Calculated properties

In2S3 in Cm, sheet, 1 layer by r²SCAN+D3(BJ) (remark: doubtful) => mean electron mass 0.43 m_e